Computed values

the InAsP (75% P)/InAlAs (31.25% In) heterojunction, pseudomorphic on InP(001) was studied in HSE06 + SOC, where its CBO (second layer − the first layer) equals 0.604 eV, its VBO (first layer − the second layer) equals 0.011 eV, its theoretical band gap Eg of the first layer equals 1.094 eV and its theoretical band gap Eg of the second layer equals 1.709 eV.

the Al0.9375Ga0.0625As0.375P0.625/GaAs heterojunction, pseudomorphic on GaAs(110) was studied in HSE06 + SOC, where its CBO (second layer − the first layer) equals 0.059 eV, its VBO (first layer − the second layer) equals -0.743 eV, its theoretical band gap Eg of the first layer equals 1.989 eV and its theoretical band gap Eg of the second layer equals 1.304 eV.